{"formula": "ZrTiGe₂O₈", "sg": "I4̄, #82", "xc": "LDA", "remark": "doubtful: it includes the strain energy of another functional's geometry", "energy of mixing from ZrGeO4 and TiGeO4 in the I41/a structure [meV/atom]": 14.21}